Calculated properties

Crystal	Symmetry	Theory	Result
orthorhombic MnRaF4	#36	r²SCAN + SOC	magnetic anisotropy energy density 0.0034 MJ/m³; magnetic anisotropy energy (MAE) 0.0021 meV per magnetic atom
tetragonal FeMn4V3	#123	DFT-r2SCAN	heat of formation -0.12 eV atom⁻¹
tetragonal ZnCoSc2	#123	DFT-r2SCAN	Re εr at 633 nm wavelength 3.9; dielectric loss factor ε″ at 633 nm wavelength 13
triclinic C8H8BrNO4S	#2	r²SCAN+rVV10	per-atom electron population of the occupied N(2p) states 4.0; VBM-referenced center of mass of the occupied N 2p partial DOS -4.66 eV; per-atom electron population of the occupied S(3p) states 1.6; VBM-referenced center of mass of the occupied S 3p partial DOS -7.05 eV; per-atom electron population of the occupied Br(4p) states 5.0; VBM-referenced center of mass of the occupied Br 4p partial DOS -2.00 eV
monoclinic CuBa2AsO	#11	r²SCAN+rVV10	volume 24.2 Å³ per atom
monoclinic BiIBr4	#15	r²SCAN+rVV10	closest I–Br contact distance 2.72 Å; closest Bi–Br contact distance 2.82 Å
MgAg4Ga	P4/mmm	DFT-r2SCAN	maximum ρλ over the transport axes 11.4 ×10⁻¹⁶ Ω m²
hexagonal Mn12Y2As7	#174	DFT-r2SCAN	closest Mn–As contact distance 2.44 Å; closest Y–As contact distance 2.98 Å